Calculated properties

[r2SCAN+rVV10] free-standing (111) slab of polar orthorhombic (Pca21) ZrO2 with 3 cation layers, [001] polar axis, 1×2 in-plane supercell, 1 extra O²⁻ on the positive surface and 1 missing from the negative surface per 92 Å² (remark: not checked against measurements; the k-mesh can miss a band edge): ionisation energy (polarization's positive face) = 6.95 eV, ionisation energy (polarization's negative face) = 6.83 eV, electron affinity (polarization's positive face) = 2.83 eV, electron affinity (polarization's negative face) = 2.71 eV, calculated band gap (counting any surface states) = 4.12 eV